Simulation summary

tetragonal Ca2ScMgO [P4/mmm, #123] was studied in r2SCAN, where its interband part of Im ε(ω) at a photon energy of 0.5 eV equals 26, its interband part of Im ε(ω) at a photon energy of 0.75 eV equals 24, its interband part of Im ε(ω) at a photon energy of 1 eV equals 25, its interband part of Im ε(ω) at a photon energy of 1.25 eV equals 18, its interband part of Im ε(ω) at a photon energy of 1.5 eV equals 13 and its interband part of Im ε(ω) at a photon energy of 2 eV equals 9.1.